pristine (001) facet of C54-type TiSi2, reacted HCl (split into Cl (on Ti) and H (on Si and Ti)), adsorbate coverage of 0.64 per nm²
functional: r2SCAN on r2SCAN+rVV10 geometries
remark: the thin slab distorts; the surface is metastable, as it has a lower form; includes a rearrangement of the slab; other products may be lower
surface work function in the presence of the adsorbate: 4.34 eV

InGaZnO4 quenched into the amorphous state at 270 K ps⁻¹, O atom (of a hydroxyl; neighbours Zn at 2.04 Å (which has 5 O), In at 2.22 Å (6 O); H at 0.972 Å; 0.97 Å from the defect) at interstitial H (charge +1; as a hydroxyl; nearest metals Zn at 2.5 Å, Ga at 2.6 Å, In at 2.6 Å, Zn at 2.9 Å and In at 3.1 Å)
functional: LAK on r2SCAN geometries
remark: such values missed their lab check; a learned potential made the glass; the sign means little, as η is near 1
¹⁷O quadrupolar coupling constant C_Q: -6.31 MHz
η (EFG): 0.78